DFT results

With anisotropic Eliashberg theory in r²SCAN, we obtain for rock-salt titanium mononitride [Fm3̄m, cubic] an anisotropic Eliashberg Tc (r2SCAN) of 12.1 K. When it is measured, the superconducting temperature is 5.6 K (rock-salt (B1)).
Calculations on Ca₂AsF [Pmmn, orthorhombic] with r2SCAN meta-GGA yield an average volume per atom of 22.3 Å³/atom.
With HSE06 hybrid DFT, we obtain for BaSi₂O₂N₂ [Pbcn, orthorhombic] a calculated minimum vertical gap between the valence and conduction bands of 4.44 eV.
With r2SCAN meta-GGA, we obtain for the NbTaO₄ (010) surface [P2₁, monoclinic] a surface energy σ of 1.35 J/m2.